* In₄RuSr (Cmcm): DFT (r2SCAN) imaginary part of the interband dielectric function at 0.5 eV 93, imaginary part of the interband dielectric function at 0.75 eV 59, imaginary part of the interband dielectric function at 1 eV 39, imaginary part of the interband dielectric function at 1.25 eV 28, imaginary part of the interband dielectric function at 1.5 eV 22, imaginary part of the interband dielectric function at 2 eV 18
* nickel (P6₃/mmc): DFT (r2SCAN) imaginary part of the interband dielectric function at 3 eV 9.4, imaginary part of the interband dielectric function at 5 eV 3.8
* InAgCaSr (F4̄3m): DFT (r2SCAN) imaginary part of the interband dielectric function at 3 eV 7.1, imaginary part of the interband dielectric function at 5 eV 4.7
* RhLaCa₂ (Cmcm): DFT (r2SCAN) imaginary part of the interband dielectric function at 0.5 eV 52, imaginary part of the interband dielectric function at 0.75 eV 35, imaginary part of the interband dielectric function at 1 eV 39, imaginary part of the interband dielectric function at 1.25 eV 29, imaginary part of the interband dielectric function at 1.5 eV 16, imaginary part of the interband dielectric function at 2 eV 15